| compound | space group | system | theory | remark | result |
|---|---|---|---|---|---|
| ZnSbI | Cmcm | neutral I antisite on the Zn site (I_Zn), periodic cell with 30 atoms | rVV10 | doubtful | net spin magnetic moment per cell 0.193 μ_B; highest spin moment of any atom 0.025 μ_B |
| scandium gallium nitride (Sc3GaN4) | Cmmm | neutral Sc antisite on the Ga site (Sc_Ga), periodic cell with 32 atoms | LAK | - | calculated widest gap in the density of states around EF 1.003 eV; calculated energy separation between the highest filled and lowest empty states 1.003 eV |
| Ti-Nb-W-Cu compound Ti4Nb3WCu4 | I4mm | - | PBEsol | - | density of states N(E) averaged over approximately EF ± 0.4 eV 0.808 states/eV per atom; Hill shear modulus 59.80 GPa; Young's modulus E in the Hill approximation 159.8 GPa; enthalpy of mixing ΔH_mix from the P4/nmm end members TiWCu and TiNbCu 0.898 meV/atom; polycrystalline Poisson's ratio ν (Hill average) 0.336; longitudinal wave velocity of the polycrystalline aggregate 5.355 km/s |
| Sc-Ni-In compound Sc2NiIn | P4/mmm | (110) surface plane, film thickness 11.2 Å | PBEsol | - | density of states N(E) averaged over approximately EF ± 0.2 eV 0.784 states/eV per atom |